## ZrMo₂Mn (F-43m), on the lattice of TiMo2Mn
DFT-PBEsol results
density of states within about 0.2 eV of the Fermi level: 0.728 states/eV per atom
mean Fermi velocity: 4.245 10⁵ m/s
largest spin moment on one atom: 0.000 μB